| compound | case | theory | remark | result |
|---|---|---|---|---|
| Mo(110), with half a layer of O in threefold hollows (2×1) | surface Mo atom (bonded to O and 10 Mo, and to O of the adsorbate; 1.1 Å below the adsorbate-free surface's top heavy atom; one of 2 alike) beside reacted SiMe3(OEt) (split into C3H9Si (on O) and C2H5O (on Mo)), coverage 0.89 per nm² | r²SCAN on r²SCAN+rVV10 geometries | other products may be lower | atoms-in-molecules (AIM) charge on Mo in the ground state 0.56 e; Mo Bader charge (core-hole state, incl. hole charge) 0.12 e |
| clean, distorted cubic TaN(100) surface | Mo atom (bonded to 6 C) of intact adsorbed Mo(CO)6, adsorbate coverage of 0.65 per nm² | r²SCAN on r²SCAN+rVV10 geometries | the thin slab distorts; the surface is metastable, as it has a lower form | atoms-in-molecules (AIM) charge on Mo in the ground state 1.31 e; Mo Bader charge (core-hole state, incl. hole charge) 0.95 e; screening electrons gained by the adsorbate with the core hole (Bader count, which overstates charge transfer) 0.89 |